Computed values

Calculations on a neutral Mn vacancy in MnPd7 (space group Fm-3m) (32-atom cell) with HSE06 (remark: not the ground state) yield a DOS within ~0.4 eV of EF of 0.536 states/eV per atom, a DOS spin polarization near EF of -68.81 % and a maximum site-projected spin moment of 4.475 μB. With vdW-DF3-opt1, we obtain for Cs2PdSe2 (space group Pbam) a mean atomic volume of 31.3 Å³ per atom. With r2SCAN, we obtain for a slab model of the (110) surface of Ca4Al2N (≈8-Å-thick layer with the outermost Ca substituted by Mg, indices in the ordered crystal's lattice basis) a DOS within ~0.2 eV of EF of 0.478 states/eV per atom. With r2SCAN, we obtain for Ag5Cu2(11-20) (space group R-3m) (slab thickness = 4.2 Å) an average distance from each atom to its closest neighbor of 2.655 angstrom, a vertical distance between the film's topmost and bottommost nuclei of 2.843 angstrom and a shortest nearest-neighbor distance of 2.323 angstrom. With EAM (force field), we obtain for Au5CuNi3 (space group Fmm2) a bulk modulus of 143 GPa. With r2SCAN, we obtain for the Au_{Nb} defect in beta-W-type Nb3In (1 out of 24) a DOS within ~0.4 eV of EF of 1.016 states/eV per atom. Calculations on Ca2IrRhZn4 (space group Amm2) with r2SCAN yield a mean atomic volume of 18.9 Å³ per atom. With r2SCAN, we obtain for the (110) surface of Hf2NbGa (space group P4/mmm) (12.1 Å film) a DOS within ~0.2 eV of EF of 1.023 states/eV per atom. Calculations on ScTi3(001) (space group Pmmn) (slab thickness = 15.7 Å) with GAM yield a work function φ of 3.28 eV. With vdW-DF-cx, we obtain for BaRhPd2Ga4(11-20) (space group R-3m) (slab thickness = 4.2 Å) a DOS within ~0.2 eV of EF of 0.662 states/eV per atom. With r2SCAN, we obtain for the O_{i}^× defect in rock-salt lead polonide (32-site supercell) a maximum host-atom displacement of 0.550 angstrom. With rVV10, we obtain for PbGe2Br6 (space group C2/m) (remark: doubtful) a hole effective mass (harmonic mean over directions) of 1.169 m_0.